Computed values

When gaseous ZrCl3(NiPr2)⁻ (doublet, anion of: trichloro(diisopropylamido)zirconium) is calculated with ωB97X-D3(BJ), the minimum center–ligand bond length r(Zr–Cl) is 2.450 angstrom, the longest center-to-ligand Zr–Cl distance is 2.466 angstrom, the Zr–N separation is 2.030 angstrom, the minimum bond angle θ(Cl–Zr–Cl) is 101 °, the largest angle subtended at Zr by two Cl atoms is 133 ° and the smallest Cl–Zr–N bond angle is 100 °.